Computed values

Task: estimate the PBE result for Ga₄Ni₃Co₈Sc [R3̄m].
Answer: ΔH_f -0.17 eV per atom

Task: estimate the PBE+D3(BJ) result for Bi3SbSeTe5 [Cm] (+1% biaxial strain in the (100) plane) (remark: doubtful: the gap is so narrow that the bands may be crossed or inverted).
Answer: calculated E_gap 0.12 eV